Task: estimate the r2SCAN result for Fr<sub>2</sub>TlLuF<sub>6</sub> (space group Fm-3m).
Answer: nearest-neighbour Lu–F distance 2.13 Å, nearest-neighbour Tl–F distance 2.68 Å and nearest-neighbour Fr–F distance 3.42 Å

Task: estimate the r2SCAN result for AgZnGa (space group C2/m).
Answer: nearest-neighbour Zn–Ga distance 2.55 Å and nearest-neighbour Ag–Zn distance 2.71 Å

Task: estimate the r2SCAN result for HfNb<sub>2</sub>Mo (space group Immm).
Answer: nearest-neighbour Nb–Mo distance 2.73 Å and nearest-neighbour Hf–Mo distance 2.88 Å

Task: estimate the r2SCAN result for Li<sub>2</sub>BiMnS<sub>4</sub> (space group P2/m).
Answer: nearest-neighbour Mn–S distance 2.46 Å, nearest-neighbour Li–S distance 2.59 Å and nearest-neighbour Bi–S distance 2.75 Å

Task: estimate the r2SCAN result for TlRuV<sub>2</sub>O<sub>8</sub> (space group C2/m).
Answer: nearest-neighbour V–O distance 1.61 Å, nearest-neighbour Ru–O distance 1.92 Å and nearest-neighbour Tl–O distance 2.89 Å

Task: estimate the r2SCAN result for La3ScMg2 (space group P4/mmm).
Answer: nearest-neighbour La–Mg distance 3.42 Å and nearest-neighbour La–Sc distance 3.46 Å

Q: What does r²SCAN+U give for Ni3PaO6 (space group R3)?
A: The nearest-neighbour Ni–O distance is 1.96 Å and the nearest-neighbour Pa–O distance is 2.16 Å.

Task: estimate the r2SCAN result for Ni<sub>3</sub>Cu (space group Cmmm).
Answer: shortest Ni–Ni distance 2.40 Å and shortest Cu–Cu distance 2.42 Å

Q: What does r²SCAN+rVV10 give for Rb<sub>3</sub>NaU<sub>3</sub>S<sub>8</sub> (space group R-3m)?
A: The nearest-neighbour U–S distance is 2.69 Å, the nearest-neighbour Na–S distance is 2.89 Å and the nearest-neighbour Rb–S distance is 3.29 Å.

Task: estimate the r²SCAN+rVV10 result for LiAg<sub>2</sub>CuBr<sub>4</sub> (space group Pmn2<sub>1</sub>).
Answer: nearest-neighbour Cu–Br distance 2.43 Å, nearest-neighbour Li–Br distance 2.49 Å and nearest-neighbour Ag–Br distance 2.66 Å

Q: What does r²SCAN+U give for CaLaFeO<sub>4</sub> (space group C222<sub>1</sub>)?
A: The nearest-neighbour Fe–O distance is 1.94 Å, the nearest-neighbour Ca–O distance is 2.29 Å and the nearest-neighbour La–O distance is 2.33 Å.

Q: What does r²SCAN+rVV10 give for ordered Ba<sub>0.5</sub>Sr<sub>0.5</sub>Bi<sub>2</sub> (space group Pm)?
A: The shortest Bi–Bi distance is 3.09 Å, the nearest-neighbour Sr–Bi distance is 3.49 Å and the nearest-neighbour Ba–Bi distance is 3.56 Å.

Q: What does r2SCAN give for LaMgGeH (space group P4/nmm)?
A: The nearest-neighbour La–H distance is 2.46 Å and the nearest-neighbour Mg–Ge distance is 2.76 Å.

Task: estimate the r2SCAN result for NiIr<sub>2</sub> (space group Cm).
Answer: nearest-neighbour Ni–Ir distance 2.58 Å and shortest Ir–Ir distance 2.62 Å

Task: estimate the r2SCAN result for MnCmOTe<sub>2</sub> (space group C2/m).
Answer: nearest-neighbour Mn–O distance 2.17 Å, closest curium–oxygen separation 2.30 Å and nearest-neighbour Mn–Te distance 2.70 Å

Q: What does r2SCAN give for HfZrRh (space group I4mm)?
A: The nearest-neighbour Hf–Rh distance is 2.81 Å and the nearest-neighbour Zr–Rh distance is 2.87 Å.

Q: What does r²SCAN+rVV10 give for C<sub>3</sub>H<sub>6</sub>MnN<sub>4</sub>O<sub>4</sub> (space group Pca2<sub>1</sub>)?
A: The nearest-neighbour O–H distance is 0.97 Å, the nearest-neighbour C–H distance is 1.09 Å, the nearest-neighbour C–O distance is 1.26 Å, the shortest N–N distance is 1.31 Å, the nearest-neighbour C–N distance is 1.33 Å and the nearest-neighbour Mn–O distance is 2.13 Å.

Task: estimate the r²SCAN+rVV10 result for SrPdTe (space group P6<sub>3</sub>/mmc).
Answer: nearest-neighbour Pd–Te distance 2.67 Å and nearest-neighbour Sr–Pd distance 3.40 Å

Task: estimate the r2SCAN result for WMo<sub>2</sub> (space group P-1).
Answer: shortest Mo–Mo distance 2.73 Å and nearest-neighbour W–Mo distance 2.73 Å

Task: estimate the r2SCAN result for Sr<sub>4</sub>RhAu (space group P4/mmm).
Answer: nearest-neighbour Sr–Rh distance 3.17 Å and nearest-neighbour Sr–Au distance 3.27 Å

Q: What does r2SCAN give for CaHf(AsO4)2 (space group I-4m2)?
A: The nearest-neighbour As–O distance is 1.68 Å, the nearest-neighbour Hf–O distance is 2.18 Å and the nearest-neighbour Ca–O distance is 2.27 Å.

Q: What does r²SCAN+rVV10 give for TiTaSe4 (space group C2/m)?
A: The nearest-neighbour Ti–Se distance is 2.56 Å and the nearest-neighbour Ta–Se distance is 2.57 Å.

Task: estimate the r²SCAN+U+rVV10 result for RbHgMnCl5 (space group C2/c).
Answer: nearest-neighbour Mn–Cl distance 2.36 Å, nearest-neighbour Hg–Cl distance 2.50 Å and nearest-neighbour Rb–Cl distance 3.20 Å

Q: What does r2SCAN give for CrNiRu (space group P2<sub>1</sub>/m)?
A: The shortest Ni–Ni distance is 2.48 Å and the nearest-neighbour Cr–Ru distance is 2.50 Å.

Q: What does r2SCAN give for RhPd3Cu12 (space group P4/mmm)?
A: The shortest Cu–Cu distance is 2.58 Å, the nearest-neighbour Rh–Cu distance is 2.58 Å and the nearest-neighbour Pd–Cu distance is 2.59 Å.

Q: What does r2SCAN give for Ni3Zn (space group C2/m)?
A: The shortest Ni–Ni distance is 2.44 Å and the nearest-neighbour Ni–Zn distance is 2.49 Å.

Task: estimate the r2SCAN result for K2CuCl2F2 (space group Cmce).
Answer: nearest-neighbour Cu–F distance 1.90 Å, nearest-neighbour Cu–Cl distance 2.32 Å and nearest-neighbour K–F distance 2.84 Å

Q: What does r2SCAN give for Mo2Ni8Pd (space group C2/m)?
A: The shortest Ni–Ni distance is 2.49 Å, the nearest-neighbour Mo–Ni distance is 2.50 Å and the nearest-neighbour Ni–Pd distance is 2.56 Å.

Task: estimate the r2SCAN result for Ti<sub>5</sub>Sn<sub>3</sub>Se (space group P6<sub>3</sub>/mcm).
Answer: nearest-neighbour Ti–Se distance 2.56 Å, nearest-neighbour Ti–Sn distance 2.78 Å and shortest Ti–Ti distance 2.86 Å

Q: What does r2SCAN give for Lu<sub>3</sub>CuO<sub>6</sub> (space group P-1)?
A: The nearest-neighbour Cu–O distance is 1.83 Å and the nearest-neighbour Lu–O distance is 2.16 Å.

Q: What does r2SCAN give for Ta<sub>3</sub>Ir (space group Pm-3n)?
A: The shortest Ta–Ta distance is 2.57 Å and the nearest-neighbour Ta–Ir distance is 2.87 Å.

Task: estimate the r2SCAN result for Sc<sub>3</sub>Ru<sub>2</sub>Ge<sub>3</sub> (space group Cmcm).
Answer: nearest-neighbour Ru–Ge distance 2.39 Å and nearest-neighbour Sc–Ge distance 2.78 Å